First-principles data

With B2GP-PLYP-D3(BJ)//ωB97X-D3(BJ), we obtain for the FeH(CO)2⁺ + CO + 2e⁻ channel in electron ionization of gas-phase FeH(CO)3 (remark: not checked against measurements; a ground state's spin is unsure; spin-contaminated; a structure keeps a stray imaginary mode) a thermochemical threshold at 0 K of 9.66 eV.
Calculations on the gas-phase dissociative electron attachment e⁻ + SiH2(OSiMe3) → SiH2 + OSiMe3⁻ with r²SCAN-D4//ωB97X-D3(BJ) (remark: not checked against measurements) yield a thermochemical threshold at 0 K of 1.87 eV.
With CCSD(T)//ωB97X-D3(BJ), we obtain for the gas-phase dissociative ionization e⁻ + CF3O → COF2⁺ + F + 2 e⁻ (parent molecule: trifluoromethoxy radical) (remark: not checked against measurements) a thermochemical threshold at 0 K of 13.95 eV.
With B2GP-PLYP-D3(BJ)//ωB97X-D3(BJ), we obtain for the gas-phase ion-pair formation e⁻ + Zr(MeCp)Me(OMe) → ZrMe(OMe)⁺ + MeCp⁻ + e⁻ (remark: not checked against measurements) a thermochemical threshold at 0 K of 8.96 eV.
With B2GP-PLYP-D3(BJ)//ωB97X-D3(BJ), we obtain for the electron-attachment-induced fragmentation of vapor-phase NiHF into NiF⁻ and neutral H (remark: not checked against measurements; a ground state's spin is unsure) a thermochemical threshold at 0 K of 1.39 eV.
With PBE0-D3(BJ)//ωB97X-D3(BJ), we obtain for the dissociative (e,2e) reaction of gas-phase WSF3 leading to neutral WF3 and the S⁺ ion (remark: not checked against measurements; a ground state's spin is unsure) a thermochemical threshold at 0 K of 15.31 eV.
Calculations on the gas-phase ion-pair formation e⁻ + Rh(CO)3(NO) → Rh(CO)2(NO)⁻ + CO⁺ + e⁻ with r²SCAN-D4//ωB97X-D3(BJ) (remark: not checked against measurements; the double hybrid and the other functionals disagree) yield a thermochemical threshold at 0 K of 12.94 eV.
With r²SCAN-D4//ωB97X-D3(BJ), we obtain for the dissociative (e,2e) reaction of gas-phase TaH2Cl3 leading to neutral TaH2Cl2 and the Cl⁺ ion (remark: not checked against measurements) a thermochemical threshold at 0 K of 17.36 eV.
With B2GP-PLYP-D3(BJ)//ωB97X-D3(BJ), we obtain for the gas-phase dissociative ionization e⁻ + c-C5HF7 → C5F7 (SMILES FC1=[C]C(F)(F)C(F)(F)C1(F)F) + H⁺ + 2 e⁻ (parent molecule: 1,3,3,4,4,5,5-heptafluorocyclopentene) (remark: this method's mean absolute error is over its lab check's limit) a thermochemical threshold at 0 K of 18.65 eV.
With ωB97M-V//ωB97X-D3(BJ), we obtain for the TeO(OH)⁺ + OH + 2e⁻ channel in electron ionization of gas-phase TeO(OH)2 (remark: not checked against measurements) a thermochemical threshold at 0 K of 11.94 eV.
Calculations on the gas-phase dissociative electron attachment e⁻ + ZrCl2(OMe)2 → ZrCl2(OMe) + OCH3⁻ with PBE0-D3(BJ)//ωB97X-D3(BJ) (remark: not checked against measurements) yield a thermochemical threshold at 0 K of 3.38 eV.
Calculations on the gas-phase dissociative electron attachment e⁻ + Mo(allyl)(CO)2 → Mo(allyl)(CO)⁻ + CO with r²SCAN-D4//ωB97X-D3(BJ) (remark: not checked against measurements; a ground state's spin is unsure) yield a thermochemical threshold at 0 K of 1.03 eV.
With ωB97M-V//ωB97X-D3(BJ), we obtain for the gas-phase dissociative ionization e⁻ + Nb(O)Me3 → Nb(O)Me2⁺ + CH3 + 2 e⁻ (remark: not checked against measurements) a thermochemical threshold at 0 K of 10.46 eV.
With ωB97M-V//ωB97X-D3(BJ), we obtain for the gas-phase ion-pair formation e⁻ + MoCl2(NCMe) → MoCl(NCMe)⁺ + Cl⁻ + e⁻ (NCMe: acetonitrile) (remark: not checked against measurements) a thermochemical threshold at 0 K of 7.29 eV.
Calculations on the gas-phase dissociative ionization e⁻ + ScCl2(OiPr) → ScCl(OiPr)⁺ + Cl + 2 e⁻ with B2GP-PLYP-D3(BJ)//ωB97X-D3(BJ) (remark: not checked against measurements) yield a thermochemical threshold at 0 K of 11.50 eV.
With r²SCAN-D4//ωB97X-D3(BJ), we obtain for the gas-phase dissociative ionization e⁻ + FeF2(CO) → FeF(CO)⁺ + F + 2 e⁻ (remark: not checked against measurements) a thermochemical threshold at 0 K of 13.00 eV.
With B2GP-PLYP-D3(BJ)//ωB97X-D3(BJ), we obtain for MoOCl⁻ formation through loss of neutral OH in DEA to gaseous MoOCl(OH) (remark: not checked against measurements; a ground state's spin is unsure) a thermochemical threshold at 0 K of 3.15 eV.
Calculations on the gas-phase dissociative electron attachment e⁻ + LaBr2(NH2) → LaBr(NH2)⁻ + Br with B2GP-PLYP-D3(BJ)//ωB97X-D3(BJ) (remark: not checked against measurements) yield a thermochemical threshold at 0 K of 3.76 eV.
With ωB97M-V//ωB97X-D3(BJ), we obtain for the gas-phase dissociative ionization e⁻ + Ni(C2H4)(CO)2 → Ni(CO)2⁺ + C2H4 + 2 e⁻ (remark: not checked against measurements; far from the other functionals; the double hybrid and the other functionals disagree) a thermochemical threshold at 0 K of 8.58 eV.
Calculations on the gas-phase dissociative electron attachment e⁻ + SnMeF → SnF + CH3⁻ with CCSD(T)//ωB97X-D3(BJ) (remark: not checked against measurements) yield a thermochemical threshold at 0 K of 2.37 eV.
With B2GP-PLYP-D3(BJ)//ωB97X-D3(BJ), we obtain for the dissociative (e, 2e) ionisation of an isolated Co(allyl) molecule into a singly charged cobalt cation and neutral allyl (remark: not checked against measurements) a thermochemical threshold at 0 K of 9.25 eV.
With r²SCAN-D4//ωB97X-D3(BJ), we obtain for the formation of the ReO3⁺/F⁻ ion pair in electron collisions with free ReO3F molecules (remark: not checked against measurements) a thermochemical threshold at 0 K of 12.83 eV.
With PBE0-D3(BJ)//ωB97X-D3(BJ), we obtain for the gas-phase dissociative ionization e⁻ + Mg(NMe2) → Mg + NMe2⁺ + 2 e⁻ (remark: not checked against measurements; a ground state's spin is unsure; the ion is taken intact, though it has a lower isomer) a thermochemical threshold at 0 K of 9.92 eV.
With r²SCAN-D4//ωB97X-D3(BJ), we obtain for the gas-phase dissociative ionization e⁻ + ZrCp(OH) → ZrCp⁺ + OH + 2 e⁻ (remark: not checked against measurements) a thermochemical threshold at 0 K of 11.01 eV.
Calculations on ion-pair production in the gas phase (e + SnH2(OH)2 → SnH2(OH)⁺ + OH⁻ + e) with CCSD(T)//ωB97X-D3(BJ) (remark: not checked against measurements) yield a thermochemical threshold at 0 K of 9.72 eV.
Calculations on Cl⁻ production by DEA to gas-phase InCl3(NH3) with InCl2(NH3) as the neutral fragment with r²SCAN-D4//ωB97X-D3(BJ) (remark: not checked against measurements) yield a thermochemical threshold at 0 K of 0.36 eV.
Calculations on the gas-phase ion-pair formation e⁻ + ZnCpEt → ZnEt⁺ + Cp⁻ + e⁻ with ωB97M-V//ωB97X-D3(BJ) (remark: not checked against measurements) yield a thermochemical threshold at 0 K of 8.25 eV.
With ωB97M-V//ωB97X-D3(BJ), we obtain for the SiH2⁺ + OH + 2e⁻ channel in electron ionization of gas-phase SiH2(OH) (remark: not checked against measurements) a thermochemical threshold at 0 K of 13.17 eV.
Calculations on the formation of the AsF2⁺/Br⁻ ion pair in electron collisions with free AsF2Br molecules with B2GP-PLYP-D3(BJ)//ωB97X-D3(BJ) (remark: not checked against measurements) yield a thermochemical threshold at 0 K of 8.63 eV.
With ωB97M-V//ωB97X-D3(BJ), we obtain for the gas-phase dissociative ionization e⁻ + Ti(vinyl)4 → Ti(vinyl)3 + C2H3⁺ + 2 e⁻ (remark: not checked against measurements) a thermochemical threshold at 0 K of 10.96 eV.
Calculations on Br⁻ production by DEA to gas-phase GaFBr with GaF as the neutral fragment with B2GP-PLYP-D3(BJ)//ωB97X-D3(BJ) (remark: not checked against measurements) yield a thermochemical threshold at 0 K of -1.88 eV.
Calculations on the gas-phase dissociative electron attachment e⁻ + InMe(CF3) → In(CF3) + CH3⁻ with ωB97M-V//ωB97X-D3(BJ) (remark: not checked against measurements) yield a thermochemical threshold at 0 K of 0.92 eV.